Computed values

r2SCAN predicts that MoHfTiC3 (Imm2, orthorhombic) has a density of 9.094 g/cm³, a mean distance to the nearest neighbour of 2.190 Å, a lattice constant a of 3.132 Å, a lattice constant b of 4.433 Å, a lattice constant c of 9.426 Å and a mean distance from the Mo site to its 6 nearest neighbours of 2.214 Å.
r2SCAN gives Na2CsRbSeS (Imm2, orthorhombic) (remark: without LO-TO splitting) a highest zone-center phonon of 218 cm-1.
r²SCAN+D4 predicts that ordered BaTe0.25Se0.75 (R-3m, rhombohedral) has a formation energy of -2.3 eV/atom.
r²SCAN+rVV10 gives Ga3InP3As (P3m1, trigonal) (remark: doubtful: it includes the strain energy of another functional's geometry) a formation energy of -0.4 eV/atom.
mBJ gives AlBP2 (R3m, rhombohedral) (under 4 GPa pressure) a theoretical smallest direct gap of 2.301 eV.
PBEsol gives ordered Ti0.5Hf0.5 (Pmma, orthorhombic) a density of 9.796 g/cm³, a mean distance to the nearest neighbour of 2.949 Å, a lattice constant a of 4.783 Å, a lattice constant b of 3.066 Å, a lattice constant c of 5.233 Å and a mean distance from the Hf site to its 14 nearest neighbours of 3.172 Å.
r2SCAN gives NiMnSi4 (P4/mmm, tetragonal) a density of states within about 0.2 eV of the Fermi level of 0.449 states/eV per atom.
HSE06 predicts that Sc3Te2Se (P-3m1, trigonal) (uniaxially strained by -4.5% along [0001]) (remark: without LO-TO splitting) has a highest zone-center phonon of 244 cm-1.
PBEsol predicts that Cu3Au-type Ir3Hf (shear strain of +1.5% between the [001] and [110] directions) has a theoretical band gap of 0.0 eV.
PBEsol predicts that Ga2Al2P3Sb (C2) has a volume of 22 Å³/atom.
PBEsol+SOC gives B2 PdMn (Pm-3m, cubic) ((110)-plane biaxial strain: -2%) (remark: not the ground state) a density of states within about 0.2 eV of the Fermi level of 0.557 states/eV per atom, a largest spin moment on one atom of 3.899 μB and a largest orbital moment on one atom, in size of 0.027 μB. Measurements on unstrained PdMn (P4/mmm) find an ordered moment of 4.4 μB (for Mn, neutron diffraction).
r²SCAN+SOC gives Ta2Hf2CN (Cmmm, orthorhombic) a volume of 15 Å³/atom.
r²SCAN+rVV10 gives ordered MoS1.5Se0.5 (Pm, monoclinic) a mean distance from the Mo site to its 6 nearest neighbours of 2.468 Å.
PET-OMat-S (machine-learned potential) gives magnesium boron nitride (Mg3BN3) (P4/mmm, tetragonal) (starting from the P4/mmm structure) an elastic constant C44 of 35.88 GPa, a Poisson's ratio (Hill average) of 0.288, a longitudinal speed of sound in a polycrystal of 8.196 km/s, a transverse speed of sound in a polycrystal of 4.475 km/s and an elastic Debye temperature of 669.9 K.
PET-OMAD-S (machine-learned potential) predicts that BeMgGe2P4 (I-4, tetragonal) has a volume of 20 Å³/atom.
optB88-vdW predicts that HgMgSiGeAs4 (I-4, tetragonal) has a volume of 26 Å³/atom.